First-principles data

[r2SCAN meta-GGA] (510) Al3Ag7 surface [C2/m, No. 12]: surface energy = 0.92 J m⁻²
[r²SCAN+U] Mn2CrSbO6 [P21/c]: enthalpy of formation = -2.00 eV atom⁻¹
[AMSET without the carriers' screening of phonons (r²SCAN's bands fitted to HSE06's, with spin-orbit coupling)] orthorhombic MgGeN2 [Pna21, No. 33]: POP share of the total hole scattering rate at 300 K (pure crystal) = 55 %, p-type power factor anisotropy at 300 K (AMSET, best-axis peak over worst-axis value at the same doping) = 3.3, (S²σ)_max for hole doping along the highest-PF axis (AMSET, T = 300 K) = 8.9 μW/(cm K²), p-type conductivity at p = 10¹⁹ cm⁻³ and 300 K (AMSET) = 37 S/cm, AMSET carrier mobility at a p-type doping level of 10¹⁹ cm⁻³ and T = 300 K = 23 cm² V⁻¹ s⁻¹
[HSE06 hybrid DFT] Cr2Sc4O9 [P-3c1, No. 165]: theoretical direct gap Eg^dir = 4.83 eV
[r²SCAN+rVV10] (001) Al2SiTe surface [C2/m, No. 12]: IP = 4.54 eV
[HSE06 hybrid DFT] delta-AlO2H [Pmn21, No. 31]: phonon thermal conductivity in the direction of highest conductivity at 300 K from HSE06 Boltzmann transport calculations = 38.53 W/(m K)
[r²SCAN+U] Sr2FePdO6 [C2/m]: volume = 12.1 Å3/atom
[r2SCAN meta-GGA] (201) Hf3P surface [P42/n, No. 86]: surface energy = 2.12 J m⁻²
[strained cells' stresses (r²SCAN+rVV10)] SnIn2MgAs4 [I-42m, No. 121]: AMSET input longitudinal modulus = 93 GPa
[optB86b-vdW] Ta8Ir [R-3]: magnetic moment = 0.00 Bohr magnetons per atom
[r²SCAN0] HfK2F6 [P-3m1, No. 164]: magnetic moment = 0.00 Bohr magnetons per atom
[r²SCAN+rVV10] BiGa2P [I-42d, No. 122]: maximum directional lattice thermal conductivity at 300 K from the Boltzmann transport equation with r2SCAN = 13.12 W/(m K)